DFT results

Formula; Symmetry; Case; Theory; Average volume per atom [A^3/atom]
orthorhombic Sr2GaSi3; Pmm2; -; PET-OMAD-S (machine-learned potential); 22.6
Ta5NbC4; P4/m; -; r2SCAN; 12.0
W2Al; I4/mcm; -; HSE06; 15.2
rhombohedral ordered Sc0.5Al0.5N; R-3m; -2.4% uniaxial deformation along [11-20]; r2SCAN; 9.7